DFT results

HISS gives VMn₂ (I4/mmm) a K_0 of 259 GPa.

PET-OMAD-S (machine-learned potential) gives NaGaSnS4 (I-4) a K_0 of 20 GPa.

PET-MAD-S 1.6 (machine-learned potential) predicts that MgYIr₄ (F4̄3m) has a K_0 of 200 GPa.

hybrid DFT (HSE06) predicts that WPt (Pmma) has a K_0 of 333 GPa.

DFT-PBEsol predicts that W3Ru (Fm-3m) has a K_0 of 322 GPa.

DFT-PBEsol predicts that Fe₈Ga₂AlZn (P1̄) has a K_0 of 177 GPa.

PET-MAD-S 1.6 (machine-learned potential) predicts that Sr₂Mg₂Ag₂Si₃Ge (C2) has a K_0 of 60 GPa.

PET-OMAD-S (machine-learned potential) gives Al₂Si₂AsP (Cm) a K_0 of 78 GPa.

DFT-PBEsol predicts that LaYAgMg (P4mm) has a K_0 of 50 GPa.

DFT-PBEsol predicts that TiPtPd₂ (P4/mmm) has a K_0 of 228 GPa.

PET-OMAD-S (machine-learned potential) predicts that Ta₃Pd (Pm3̄n) has a K_0 of 203 GPa.

rVV10 predicts that Au₄H₄SeS₃ (Cm) has a K_0 of 23 GPa.

PET-OMat-S (machine-learned potential) predicts that WNi2Pt2 (C2/m) has a K_0 of 244 GPa.

DFT-PBEsol gives ZrSc₅Ru₂Pt₄ (I4/mmm) a K_0 of 158 GPa.

DFT-PBEsol predicts that CsNbS₂ (P6̄m2) has a K_0 of 76 GPa.

DFT-PBEsol predicts that TaNbMo₂C₃ (R3m) has a K_0 of 290 GPa.

PET-OMat-S (machine-learned potential) predicts that Ba4SSe3 (P4/mmm) has a K_0 of 36 GPa.

PET-OMat-S (machine-learned potential) predicts that W₂IrNi (P4/mmm) has a K_0 of 281 GPa.

PET-OMat-S (machine-learned potential) gives AuPd₂Sn (P4/mmm) a K_0 of 134 GPa.

DFT-PBEsol predicts that Mg₂AlSn (I4/mmm) has a K_0 of 51 GPa.

DFT-PBEsol gives Ga5P4As (Imm2) a K_0 of 81 GPa.

hybrid DFT (HSE06) predicts that SrGa₃Al₄ (P4/mmm) has a K_0 of 62 GPa.

SevenNet-0+D3(BJ) (machine-learned potential) gives ScAgSnS₃ (Cmc2₁) (remark: doubtful) a K_0 of 41 GPa.

DFT-PBEsol gives TiNi2Al3 (P4/mmm) a K_0 of 149 GPa.

rVV10 predicts that InGeS₃ (P3̄1m) has a K_0 of 47 GPa.

SevenNet-0 (machine-learned potential) gives MgRuCoSi (F4̄3m) a K_0 of 195 GPa.

DFT-PBEsol gives CuAu₂Ag₆Sn₃ (C2/m) a K_0 of 110 GPa.

DFT (LDA) gives SrCaGe (F4̄3m) a K_0 of 36 GPa.

DFT (r2SCAN) predicts that YSc₄AlN₆ (P3̄m1) has a K_0 of 208 GPa.

DFT-PBEsol predicts that HfSi5Mo2Ru4 (I4/mmm) has a K_0 of 251 GPa.

MACE-MPA-0+D3(BJ) (machine-learned potential) predicts that CsKTe (F4̄3m) has a K_0 of 14 GPa.

PET-OMAD-S (machine-learned potential) predicts that Ti₂InSb₃ (P4̄m2) has a K_0 of 93 GPa.